Computed values

Tb4As3 (space group I-43d, no. 220)
functional: isotropic Eliashberg theory in r2SCAN
superconducting temperature by isotropic Eliashberg theory in r2SCAN: 4.7 K

Sc3Bi2Se (space group Fddd)
functional: isotropic Eliashberg theory in r2SCAN
superconducting temperature by isotropic Eliashberg theory in r2SCAN: 0.0 K

Mg2LaLi (space group P4_2/mmc, no. 131)
functional: isotropic Eliashberg theory in r2SCAN
superconducting temperature by isotropic Eliashberg theory in r2SCAN: 0.0 K

MoZrGeC (space group P-6m2, no. 187)
functional: isotropic Eliashberg theory in r2SCAN
superconducting temperature by isotropic Eliashberg theory in r2SCAN: 2.5 K

SnNb4Te (space group P4mm, no. 99)
functional: isotropic Eliashberg theory in r2SCAN
superconducting temperature by isotropic Eliashberg theory in r2SCAN: 4.1 K

Hg3Th (space group P6_3/mmc, no. 194)
functional: isotropic Eliashberg theory in r2SCAN
superconducting temperature by isotropic Eliashberg theory in r2SCAN: 0.4 K

MoScC2 (space group P6_3/mmc, no. 194)
functional: isotropic Eliashberg theory in r2SCAN
superconducting temperature by isotropic Eliashberg theory in r2SCAN: 53.9 K

Na5C4S2 (space group Cmcm, no. 63)
functional: isotropic Eliashberg theory in r2SCAN
superconducting temperature by isotropic Eliashberg theory in r2SCAN: 3.3 K

AcHg2 (space group Imma)
functional: isotropic Eliashberg theory in r2SCAN
superconducting temperature by isotropic Eliashberg theory in r2SCAN: 3.6 K

Nb2B2C (space group P-3m1, no. 164)
functional: isotropic Eliashberg theory in r2SCAN
superconducting temperature by isotropic Eliashberg theory in r2SCAN: 6.4 K